| Formula | Space group | Case | Functional | Remark | Result | lab value |
|---|---|---|---|---|---|---|
| FePd9Ag2 | P4/mmm | neutral Pd-on-Ag antisite, 24-atom cell, from the pure elements | r2SCAN+rVV10 | doubtful: it includes the strain energy of another functional's geometry | formation energy 0.0 eV | - |
| BeZn<sub>4</sub>Se<sub>3</sub>Te<sub>2</sub> | #44 | substitutional Li impurity at the Zn site (Li<sub>Zn</sub>) (site 2 of 4), 1 in every 12 substituted | HSE06 hybrid DFT | - | computed widest gap near the Fermi level 2.009 eV; computed gap between filled and empty levels 0.000 eV | - |
| BaAg<sub>2</sub>SiSe<sub>2</sub>Te<sub>2</sub>(100) | #5 | 11.0 Å thick film | vdW-DF-cx | doubtful: the cells may differ in a second way, such as a distortion that only some of them made, so their differences needn't come from the stated change | electron affinity 3.6 eV | - |
| SnGe<sub>4</sub>CSi<sub>2</sub> | #1 | - | r2SCAN meta-GGA | - | density 4.989 g/cm³; mean distance to the nearest neighbour 2.159 Å; lattice constant a 5.446 Å; lattice constant b 5.448 Å; lattice constant c 6.547 Å; mean distance from Ge to its 4 nearest neighbours 2.445 Å | - |
| InAlN<sub>2</sub>(010) | #33 | 10.0 Å thick film | HSE06 hybrid DFT | - | computed band gap 2.4 eV | Al0.5In0.5N (alloy, wurtzite, P63mc): optical gap 2.56 eV (film, sputtered on sapphire, degenerate n-type 10^20-10^21 cm-3, Burstein-Moss shifted) |
| Mg<sub>3</sub>RhAl<sub>3</sub>Si<sub>2</sub> | #189 | - | PET-MAD-S 1.6 (machine-learned potential) | - | shear modulus (Hill average) 44.23 GPa; Young's modulus (Hill average) 112.9 GPa; elastic constant C11 139.0 GPa; elastic constant C12 40.98 GPa; elastic constant C13 69.80 GPa; elastic constant C33 120.7 GPa | - |
| V<sub>2</sub>Rh<sub>9</sub>Al | #123 | neutral Rh-on-vanadium antisite (Rh<sub>V</sub>), relative to the pure elements, supercell of 48 atoms | r2SCAN+D3(BJ)-ATM | - | formation energy 1.9 eV | - |
| FeAuZn | #129 | substitutional Mo impurity at the Fe site (Mo<sub>Fe</sub>), 1 in every 8 substituted | r2SCAN+rVV10 | - | substitution energy 0.9 eV | - |
| Cu2FeSnS4 | P-42m | neutral Fe vacancy, 32-atom cell | DFT (PBEsol) | - | density of states within about 0.4 eV of the Fermi level 0.474 states/eV per atom; spin polarisation near the Fermi level -13.96 %; net spin moment of the cell 4.538 μB; largest spin moment on one atom 3.143 μB | - |
| MgZrPdZn(110) | #216 | 13.7 Å thick film | WC | - | density of states within about 0.2 eV of the Fermi level 0.602 states/eV per atom | - |
| Ag<sub>2</sub>Cu<sub>7</sub>Al<sub>3</sub> | #44 | - | r2SCAN meta-GGA | - | lattice constant a 3.674 Å; lattice constant b 11.13 Å; lattice constant c 7.688 Å; density 7.836 g/cm³; mean distance to the nearest neighbour 2.540 Å; shortest distance between two atoms 2.505 Å | - |
| Mn<sub>2</sub>Al<sub>5</sub> | #166 | - | DFT (PBEsol) | - | density of states within about 0.4 eV of the Fermi level 0.448 states/eV per atom | - |